Calculated properties

- the aqueous cleavage of the Si-C bond of Si(OH)3-CH3 (a cluster model of a low-k organosilicate) by acid hydrolysis with H3O⁺, 2 further explicit waters, etchant at 1 mol/L, an alternative to the lowest path found, dissociative path: DLPNO-CCSD(T)/CBS//B3LYP-D4 plus ωB97M-V/SMD solvation (remark: this method missed its lab check; probably too high, as the hydronium must stay beside the bond) Gibbs energy barrier at 25 °C (largest rise from the reactants or any minimum reached first) 177.1 kJ/mol
- silicon nitride wet-etch step in which H2O cleaves the Si-N bond of the model cluster SiF<sub>3</sub>-N(SiH<sub>3</sub>)<sub>2</sub> in aqueous solution, in water alone, 1 additional explicit solvent water, associative mechanism: ωB97M-V/C-PCM//B3LYP-D4 (remark: this method missed its lab check; ωB97M-V's Si-N barriers are far below those from measured etch rates) Gibbs energy barrier at 25 °C (largest rise from the reactants or any minimum reached first) 73.1 kJ/mol, log10 of the Eyring rate per bond in s⁻¹ (25 °C, in pure water) 0.0
- Ge-O bond breaking by H2O in the water-solvated GeH<sub>2</sub>(SiH<sub>3</sub>)-OH cluster model of SiGe, associative mechanism, in pure water, 3 extra water molecules treated explicitly: DLPNO-CCSD(T)/CBS//B3LYP-D4 plus ωB97M-V/SMD solvation (remark: this method missed its lab check) Gibbs energy barrier at 25 °C (largest rise from the reactants or any minimum reached first) 118.9 kJ/mol, log10 of the Eyring rate per bond in s⁻¹ (25 °C, in pure water) -8.0
- aqueous oxidation of the Si-H bond of Si(CH3)3-H (a cluster model of hydrogen-rich SiC or SiCO) by HO2⁻, multistep oxidation in 1 M etchant with 3 extra explicit solvent waters: ωB97M-V/SMD//B3LYP-D4 (remark: this method missed its lab check) Gibbs energy barrier at 25 °C (largest rise from the reactants or any minimum reached first) 111.5 kJ/mol, log10 of the Eyring rate per bond in s⁻¹ (25 °C, 1 mol/L of etchant) -6.7, log10 of the second-order Eyring rate constant per bond in L mol⁻¹ s⁻¹ (25 °C, dilute limit) -6.7